r²SCAN molecular dynamics gives one impact of a neutral 25 eV Kr atom on Si-CH<sub>3</sub>-capped amorphous SiO<sub>2</sub> with 4.1 groups per nm² (along the surface normal, aiming point 0.1 Å from the uppermost Si atom, trajectory missing H 1.7 Å above the top by 1.28 Å and C 0.8 Å above the top by 1.40 Å, 0 K slab, depth d > 0 below the host's highest atom, d < 0 above it) (remark: one trajectory, not a mean; a learned potential made the glass) a projectile depth after 1.3 fs of -4.53 Å, a projectile depth after 10.3 fs of -3.84 Å, a projectile depth after 19.3 fs of -3.17 Å, a projectile depth after 28.3 fs of -2.51 Å, a projectile depth after 37.3 fs of -1.89 Å and a projectile depth after 47.8 fs of -1.28 Å.